{"compound": "cubic perovskite MgCsF3", "system": "uniaxial [111] strain of -1.5%", "method": "PBE", "electron effective mass m* [mₑ]": 0.44}
{"compound": "MgO", "space_group": "#166", "system": "+1.5% (0001) biaxial strain", "method": "PBEsol", "electron effective mass m* [mₑ]": 0.38}
{"compound": "Zr3Hf2O10", "space_group": "#12", "system": "strained +3% in shear between [001] and [010]", "method": "PBEsol", "electron effective mass m* [mₑ]": 0.82}
{"compound": "SnSi5Ge6", "space_group": "#5", "system": "uniaxial [010] strain of +1%", "method": "PBE", "electron effective mass m* [mₑ]": 0.14}